DFT results

Calculations on Yb3SbIBr2 (P4/mmm) with r2SCAN+rVV10 yield a CIELAB lightness L* of 54, a color coordinate a* of -2, a CIELAB b* of 3 and a chroma C* of 4.
Calculations on SnGa6In8 (#148) with r²SCAN yield a CIELAB lightness L* of 94, a color coordinate a* of 0.00, a CIELAB b* of 0.00 and a chroma C* of 0.00.
With r²SCAN, we obtain for BaAu5 (R32) a CIELAB lightness L* of 77, a color coordinate a* of 3, a CIELAB b* of 12 and a chroma C* of 13.
With r²SCAN, we obtain for GaRu5Nb2B2 (#127) a CIELAB lightness L* of 79, a color coordinate a* of 0.00, a CIELAB b* of 2 and a chroma C* of 2.
Calculations on Sr8P5Te (#82) with r2SCAN+rVV10 yield a CIELAB lightness L* of 57, a color coordinate a* of 0.00, a CIELAB b* of -15 and a chroma C* of 15.
Calculations on Sc4BiSb3 (I4/mmm) with r2SCAN+rVV10 yield a CIELAB lightness L* of 73, a color coordinate a* of 1, a CIELAB b* of 0.00 and a chroma C* of 1.
With r2SCAN+rVV10, we obtain for BiSnIn3 (#12) a CIELAB lightness L* of 94, a color coordinate a* of 0.00, a CIELAB b* of 0.00 and a chroma C* of 0.00.
With r²SCAN, we obtain for InZn2PdSc4 (#166) a CIELAB lightness L* of 73, a color coordinate a* of 3, a CIELAB b* of 3 and a chroma C* of 4.